First-principles data

Q: What does r²SCAN give for WMoIrCu [Pmm2] (at 10 GPa)?
A: The calculated bandgap energy is 0.00 eV.

Q: What does mTASK give for C2 Cu1 N3 [Cmcm] (+3.6% shear strain between [001] and [100])?
A: The onset of the high-absorption region (α ≥ 10/μm) is 3.432 eV, the optical reflectivity at a wavelength of 589 nm is 12.93 %, the n at 589 nm is 2.123, the optical constant k at λ = 589 nm is 0.000, the n at 193 nm is 1.512 and the optical constant k at λ = 193 nm is 1.148.